Simulation summary

CsScS2 (R3m, No. 160) by r2SCAN → theoretical band gap 2.12 eV
Sb4SSeTe4, neutral tellurium vacancy defect (site 1 of 4) in a sheet, 20-atom cell by HSE06 → theoretical widest gap near the Fermi level 0.340 eV, theoretical gap between filled and empty levels 0.340 eV
cubic magnesium silicide, substitutional selenium impurity at the silicon site, 1 in 16 by PBEsol+D3(BJ) (remark: doubtful: it includes the strain energy of another functional's geometry) → substitution energy -1.15 eV
YFeF6 (C2/m, No. 12), (100)-oriented surface, 5.2 Å film by HISS → ionization energy 11.36 eV
MnPd12Au3 (P4/mmm, No. 123), neutral gold vacancy defect (site 2 of 2), 32-atom cell, from the pure elements by r2SCAN → formation energy 1.51 eV
Pd8Zn2As (Immm), (001) surface, 19.7 Å film by PBEsol → surface energy 1.54 J/m²
Sc2Ga3AlN6 (Cmmm, No. 65), (010)-oriented surface, 19.2 Å film by r2SCAN → ionization energy 3.85 eV
NaSrPb3B3N6 (R-3m, No. 166) by SCAN (remark: doubtful: it includes the strain energy of another functional's geometry) → energy of mixing from NaSr4B3N6 and NaPb4B3N6 in the Im-3m structure -6.100 meV/atom
Fr4AuBr3 (Cmmm, No. 65), substitutional silver impurity at the gold site, 1 in 4 by r2SCAN+D3(BJ)-ATM (remark: doubtful: it includes the strain energy of another functional's geometry) → substitution energy 0.97 eV
Hg2Zn8S2Te5Se3 (C2, No. 5) by optPBE-vdW → hole mass (harmonic mean over directions) 0.129 m_e, median energy of the optical transitions 3.708 eV, energy of mixing from HgZn4SSe4 and HgZn4STe4 in the I-4m2 structure 10.36 meV/atom
MgVO3 (Cmcm, No. 63), (110)-oriented surface, 18.6 Å film by HSE06 → ionization energy 5.73 eV
Fr2NaAlCl6 (Fm-3m) by PBEsol → electron effective mass 0.41 electron masses
V2W7 (P-3m1), (10-10) surface, 7.6 Å film by r2SCAN → surface energy 3.72 J/m²
Ag3AuGeSb3 (P4/mmm) by PET-OMat-S (machine-learned potential) → highest zone-centre vibration of the computed cell 139.4 cm⁻¹
YScAgCu (P4mm), (110) surface, 9.5 Å film by vdW-DF-cx (remark: doubtful: it includes the strain energy of another functional's geometry) → surface energy 1.46 J/m²
GeSb4Se7 (P-3m1), Cl substituting for Se (site 3 of 4), 1 in 28 by rVV10 → theoretical gap between filled and empty levels 0.000 eV
MoReS4 (Cm, No. 8) by vdW-DF2 → theoretical smallest direct gap 0.485 eV
cubic hafnium(IV) nitride, substitutional titanium impurity at the hafnium site, 1 in 12 by r2SCAN (remark: doubtful) → substitution energy 0.95 eV
In3Se2 (Fdd2, No. 43) by HSEsol → theoretical band gap 0.00 eV
Ti3IrCo2 (P4/mmm, No. 123) by r2SCAN → density of states within about 0.2 eV of the Fermi level 0.704 states/eV per atom, spin polarisation near the Fermi level 64.25 %, largest spin moment on one atom 1.414 μB
MnFe2Si (Fm-3m, No. 225), substitutional rhenium impurity at the manganese site, 1 in 8 by BEEF-vdW → density of states within about 0.4 eV of the Fermi level 0.835 states/eV per atom, spin polarisation near the Fermi level 78.27 %, net spin moment of the cell 23.9 μB, largest spin moment on one atom 2.518 μB
CsRbSb2S4 (C2, No. 5), neutral cesium vacancy defect, 32-atom cell by r2SCAN → theoretical widest gap near the Fermi level 2.077 eV, theoretical gap between filled and empty levels 0.000 eV
SrCoNiP2 (I-4m2, No. 119), neutral phosphorus antisite on the nickel site, 25-atom cell by PBEsol → mean outward shift of the defect site's first shell of neighbours 0.056 Å, largest shift of a host atom 0.442 Å
Ga3N2P (Imm2, No. 44) by PET-OMAD-S (machine-learned potential) → volume 13.8 Å³ per atom